DFT results

tetragonal Y3Fe2B2N3 (I4/mmm), ferromagnetic order
functional: DFT (PBEsol)
formation energy: -1.3 eV per atom

orthorhombic Rh5Ag (Cmmm)
functional: DFT (PBEsol)
formation energy: 0.2 eV per atom

ScLiAlSn (Pmmm)
functional: hybrid DFT (HSE06)
formation energy: -0.5 eV per atom

trigonal Mn2FeNi9 (P-3m1)
functional: PET-OMat-S (machine-learned potential)
formation energy: -0.1 eV per atom

NaGeP (R3m)
functional: hybrid DFT (HSE06)
remark: doubtful: it includes the strain energy of another functional's geometry
formation energy: -0.3 eV per atom

V10Ru (C2/m)
functional: MACE-MPA-0 (machine-learned potential)
formation energy: -0.1 eV per atom

hexagonal Cs4RbKSb2 (P-62m)
functional: PET-OMat-S (machine-learned potential)
formation energy: -0.4 eV per atom

rhombohedral ZnLa2PbO6 (R-3)
functional: hybrid DFT (HSE06)
formation energy: -2.3 eV per atom